DFT results

short-circuited Ru(0001)/ZrO<sub>2</sub>(111)/Ru(0001) capacitor with a polar Pca2_1 film, 6 cation planes thick, hcp Ru strained to fit the film, abrupt single-domain model, polarization counted from cubic fluorite, with 1/2 O removed and 1/2 N added for each outermost cation at its top interface, polarized away from the top interface / PBEsol on r²SCAN+rVV10 geometries (remark: not checked against measurements; includes any change in the interface's reconstruction) / energy change from the stoichiometric interface (relative to O2 and N2 at 0 K, uncorrected): 2.05 eV per O replaced